* Al$_{5}$Pt$_{2}$Mg in Immm: r2SCAN meta-GGA volume-normalized absorption cross section of a small nanosphere in water (400–700 nm) 16 μm²/μm³, volume-normalized absorption cross section of a small nanosphere in water (700–1350 nm) 4.4 μm²/μm³
* GaRuFeV in F-43m: r2SCAN meta-GGA volume-normalized absorption cross section of a small nanosphere in water (400–700 nm) 6.5 μm²/μm³, volume-normalized absorption cross section of a small nanosphere in water (700–1350 nm) 1.6 μm²/μm³
* Y$_{5}$P$_{4}$Se in C2/m: r2SCAN meta-GGA volume-normalized absorption cross section of a small nanosphere in water (400–700 nm) 9.6 μm²/μm³, volume-normalized absorption cross section of a small nanosphere in water (700–1350 nm) 11 μm²/μm³
* GaPdSr$_{2}$N in P2$_{1}$/m: r2SCAN meta-GGA volume-normalized absorption cross section of a small nanosphere in water (400–700 nm) 26 μm²/μm³, volume-normalized absorption cross section of a small nanosphere in water (700–1350 nm) 11 μm²/μm³
* AuNbTi$_{2}$C in P4/mmm: r2SCAN meta-GGA volume-normalized absorption cross section of a small nanosphere in water (400–700 nm) 13 μm²/μm³, volume-normalized absorption cross section of a small nanosphere in water (700–1350 nm) 4.1 μm²/μm³
* Zr3VFe4 in P4/mmm: r2SCAN meta-GGA volume-normalized absorption cross section of a small nanosphere in water (400–700 nm) 13 μm²/μm³, volume-normalized absorption cross section of a small nanosphere in water (700–1350 nm) 5.6 μm²/μm³
* ZrTiCu4 in P4/mmm: r2SCAN meta-GGA volume-normalized absorption cross section of a small nanosphere in water (400–700 nm) 15 μm²/μm³, volume-normalized absorption cross section of a small nanosphere in water (700–1350 nm) 4.6 μm²/μm³
* osmium diboride in P6$_{3}$/mmc: r2SCAN meta-GGA volume-normalized absorption cross section of a small nanosphere in water (400–700 nm) 11 μm²/μm³, volume-normalized absorption cross section of a small nanosphere in water (700–1350 nm) 6.3 μm²/μm³
* Sr4Pd3Bi8 in P-4m2: r2SCAN+rVV10 volume-normalized absorption cross section of a small nanosphere in water (400–700 nm) 36 μm²/μm³, volume-normalized absorption cross section of a small nanosphere in water (700–1350 nm) 5.2 μm²/μm³
* neodymium aluminum germanide NdAl2Ge2 in P-3m1: r2SCAN meta-GGA volume-normalized absorption cross section of a small nanosphere in water (400–700 nm) 11 μm²/μm³, volume-normalized absorption cross section of a small nanosphere in water (700–1350 nm) 7.5 μm²/μm³
* Sc$_{2}$H$_{4}$S in R-3m: r2SCAN meta-GGA volume-normalized absorption cross section of a small nanosphere in water (400–700 nm) 6.1 μm²/μm³, volume-normalized absorption cross section of a small nanosphere in water (700–1350 nm) 3.6 μm²/μm³
* CuNbTi$_{2}$ in P4/mmm: r2SCAN meta-GGA volume-normalized absorption cross section of a small nanosphere in water (400–700 nm) 15 μm²/μm³, volume-normalized absorption cross section of a small nanosphere in water (700–1350 nm) 4.5 μm²/μm³